Computed values

In in place of one Rh atom 4.5 Å below the stepped Rh(211) surface by r2SCAN+rVV10 on rescaled rev-vdW-DF2 geometries (remark: the same calculation in rev-vdW-DF2 missed its lab check on pure metals; the slab may have a lower magnetic state) → substitutional incorporation energy (In source: gaseous InH3 minus 3/2 H2, Rh sink: crystalline Rh) -2.28 eV
Si-terminated CoSi2(111) surface with one Si atom at 6.1 Å depth replaced by W by rev-vdW-DF2 (remark: this method missed its lab check on pure metals; the thin clean slab is slightly more stable with its upper planes slid) → formation energy of substitutional W on the Si site (referenced to the elemental solids) 0.83 eV
substitutional C on one Si site 3.1 Å below the Si-terminated C54-TiSi2(111) surface, axes a < b < c, C relaxes off the site by BEEF-vdW on rescaled rev-vdW-DF2 geometries (remark: the same calculation in rev-vdW-DF2 missed its lab check on pure metals; the clean surface is partly reconstructed) → ΔEf(C_Si) vs. CH4(g) − 2 H2(g) and solid Si 3.76 eV, energy change on moving the impurity to this site from an equivalent site 4.4 Å below the surface -0.24 eV
Ta in place of one Mo atom in the top plane of the Mo(110) surface by BEEF-vdW on rescaled rev-vdW-DF2 geometries (remark: the same calculation in rev-vdW-DF2 missed its lab check on pure metals; run without spin, though it may be magnetic) → formation energy of substitutional Ta on the Mo site (referenced to the elemental solids) -0.48 eV, energy change on moving the impurity to this site from an equivalent site 4.4 Å below the surface 0.06 eV
Ir in place of one Si atom in the top plane of the Ni/Si-terminated NiSi(111) surface, axes b < a < c, Ir relaxes off the site by RPBE on rescaled rev-vdW-DF2 geometries (remark: the same calculation in rev-vdW-DF2 missed its lab check on pure metals; a host atom moved far off its site) → formation energy of substitutional Ir on the Si site (referenced to the elemental solids) 0.88 eV, energy change on moving the impurity to this site from an equivalent site 4.9 Å below the surface -1.03 eV
single palladium atom substituted into the ruthenium lattice 2.1 Å beneath the (0001) face by RPBE on rescaled rev-vdW-DF2 geometries (remark: the same calculation in rev-vdW-DF2 missed its lab check on pure metals) → formation energy of substitutional Pd on the Ru site (referenced to the elemental solids) 0.79 eV, energy change on moving the impurity to this site from an equivalent site 4.2 Å below the surface 0.32 eV
Si-terminated NbSi2(10-12) surface with one Si atom at 1.9 Å depth replaced by B by rev-vdW-DF2 (remark: this method missed its lab check on pure metals) → substitutional incorporation energy (B source: gaseous BH3 minus 3/2 H2, Si sink: crystalline Si) 0.32 eV, energy change on moving the impurity to this site from an equivalent site 4.1 Å below the surface -0.27 eV
fluorine incorporated at one Si lattice site 4.4 Å beneath the Si-terminated (112) surface of MoSi2 (tetragonal) by RPBE on rescaled rev-vdW-DF2 geometries (remark: the same calculation in rev-vdW-DF2 missed its lab check on pure metals) → E_f(F_Si) vs. HF(g) − 0.5 H2(g) and solid Si 3.76 eV
single sulfur atom substituted into the iridium lattice 3.8 Å beneath the (100) face by BEEF-vdW on rescaled rev-vdW-DF2 geometries (remark: the same calculation in rev-vdW-DF2 missed its lab check on pure metals; the real surface reconstructs, unlike this one) → S-for-Ir substitutional energy with μ(S) = E(H2S, gas) − E(H2, gas) and μ(Ir) = E(solid Ir) per atom 2.60 eV
single In-for-Ni substitution 2.1 Å under the mixed Al–Ni termination of NiAl(110) by BEEF-vdW on rescaled rev-vdW-DF2 geometries (remark: the same calculation in rev-vdW-DF2 missed its lab check on pure metals; metastable, as a structure with a displaced host atom lies over 1 eV lower) → reaction energy for substituting In for Ni, consuming InH3(g) and releasing 3/2 H2(g) and ferromagnetic Ni(s) 0.76 eV, energy change on moving the impurity to this site from an equivalent site 4.2 Å below the surface -0.55 eV
single nickel atom substituted into the copper lattice 2.1 Å beneath the (111) face by rev-vdW-DF2 (remark: this method missed its lab check on pure metals) → formation energy of substitutional Ni with respect to elemental solid Cu and ferromagnetic bulk Ni -0.01 eV, energy change on moving the impurity to this site from an equivalent site 4.1 Å below the surface 0.06 eV